DFT results

1. cadmium sulfide (R3m, rhombohedral), neutral vacant S site (Va_S) (site 2 of 4), 32-atom cell, Cd-rich: LDA formation energy 1.70 eV
2. Sr₂Pt₃Zn₄In (C222, orthorhombic): PBEsol density of states within about 0.4 eV of the Fermi level 0.399 states/eV per atom
3. Sr₄YSe₅ (I4/m, tetragonal), neutral vacant Sr site (Va_Sr), 30-atom cell, from the pure elements: LDA (remark: doubtful: it includes the strain energy of another functional's geometry) formation energy 2.45 eV
4. Ti₂Ir₃Sn₂ (11-20) (R3m, rhombohedral), 11.0 Å film: r2SCAN surface energy 1.39 J/m²
5. LaIr2CoAl4 (R-3m), Rh substituting for Ir, 1 in 8: r2SCAN-L (remark: doubtful: it includes the strain energy of another functional's geometry) substitution energy 0.09 eV
6. BaCoAuP (P4/nmm): r2SCAN (remark: doubtful: it includes the strain energy of another functional's geometry) formation energy -0.76 eV per atom
7. Sc₃BSn (Pm-3m, cubic): vdW-DF2 computed gap between filled and empty levels 0.000 eV
8. PdSeO3, neutral Pd-on-Se antisite in a sheet, 40-atom cell, from the pure elements: r2SCAN formation energy 3.25 eV
9. Zr₅Pb₃Te (P6₃/mcm, hexagonal), substitutional Ta impurity at the Zr site (Ta_Zr) (8-fold site), 1 in 20: HSE06 density of states within about 0.4 eV of the Fermi level 0.386 states/eV per atom
10. Rh2Ge (Pnma), (100) surface, 8.1 Å film: PET-OMat-S (machine-learned potential) surface energy 1.72 J/m²
11. InGaS2 (Cm): PET-OMat-S+D3(BJ) (machine-learned potential) (remark: doubtful: it relaxed to a cell whose proportions differ from the given one's by over 8%) shear modulus (Hill average) 19.64 GPa, Young's modulus (Hill average) 48.74 GPa, Poisson's ratio (Hill average) 0.241
12. MgPb₂SSe₂ (Imm2, orthorhombic): PET-MAD-S 1.6 (machine-learned potential) formation energy -0.92 eV per atom